## YSi (Cmcm), interstitial C next to a vacancy of Y, in a hole beside the vacant site
PBEsol + defect scattering theory results
remark: not checked against measurements; probably only metastable against splitting into two defects
orientationally averaged specific residual resistivity (dilute limit): 92.3 μΩ cm per at.%